Calculated properties

formula & space group & functional & Drude plasma frequency [eV] \\
\hline
SrZnBi2 & I4/mmm & r²SCAN+rVV10, from the optical spectrum & 4.06 \\
Mg$_8$Pb & No. 139 & r²SCAN, from the optical spectrum & 6.48 \\
Co$_{13}$Ga$_3$ & No. 38 & r²SCAN, from the optical spectrum & 4.38 \\
Sc$_3$Al & No. 194 & r²SCAN, from the optical spectrum & 2.70 \\
Y$_3$Th$_2$ & No. 166 & r²SCAN, from the optical spectrum & 3.75 \\
GaMoO$_2$ & No. 13 & r²SCAN, from the optical spectrum & 2.57 \\
In$_4$As$_3$Te & No. 121 & r²SCAN+rVV10, from the optical spectrum & 3.58 \\
Tm5S7 & C2/m & r²SCAN+rVV10, from the optical spectrum & 2.30 \\
Rb$_3$Ga$_2$As$_2$ & No. 166 & r²SCAN, from the optical spectrum & 2.18 \\
Hf$_3$C$_2$As & No. 194 & r²SCAN, from the optical spectrum & 4.42 \\
L21 Ni$_2$HfAl & - & r²SCAN, from the optical spectrum & 4.77 \\
triiron aluminide & No. 225 & r²SCAN, from the optical spectrum & 6.48 \\